Computed values

Ge1 Sb1 Zr2 (space group R-3m, rhombohedral) | r2SCAN | shear modulus: 56.7 GPa | Young's modulus E: 144 GPa | Poisson's ratio ν: 0.27 | density ρ: 6.90 g/cm^3 | bulk modulus (K): 106 GPa | universal anisotropy index A^U: 1.6
Ge3 La6 S2 Te1 (space group C2/m, monoclinic) | r2SCAN+rVV10 | unscreened plasma frequency: 1.16 eV | rms band velocity at the Fermi level: 3.11 ×10⁵ m/s | product of electrical resistivity ρ and carrier mean free path λ: 126 ×10⁻¹⁶ Ω m² | smallest principal plasma frequency: 0.98 eV | maximum plasma energy ħω_p: 1.31 eV | electrical resistivity times electron mean free path (ρ·λ) for transport along the best axis: 104 ×10⁻¹⁶ Ω m²
In1 O3 Y1 (space group P63cm, hexagonal) | r2SCAN | principal EFG component Vzz at the In site: -12.9 ×10²¹ V/m² | η of the EFG at In: 0.04 | abs(CQ) for In: 241 MHz | highest ν_NQR(In): 40.2 MHz
Li6V2O7 (space group P-1) | r2SCAN+U | electron DOS mass mde: 5.9 mₑ | Nc at 300 K: 3.6e+20 cm⁻³ | ΔE to next CB (same spin): 0.02 eV | hole eff. mass: 34 mₑ | hole density-of-states effective mass: 25 mₑ | effective density of states at the valence band edge at 300 K: 3.1e+21 cm⁻³